Computed values

## Ta(C4H3O6)(OH)3⁻ (aq), octahedral, singlet, ligand bound by 1 alcohol O and 2 carboxyl O, protonated at alcohol O; ligand, in any protonation state: L-tartrate
B3LYP-D4/C-PCM with 12 explicit outer waters results
mean bond length from Ta to the ligand's alcohol O: 2.011 Å
average Ta–O bond distance for coordinated carboxy groups: 2.195 angstrom
Ta–O(H) bond length (avg.): 1.909 angstrom
number of hydrogen bonds donated to outer-sphere water molecules: 3
number of H-bonds accepted from outer-shell waters: 8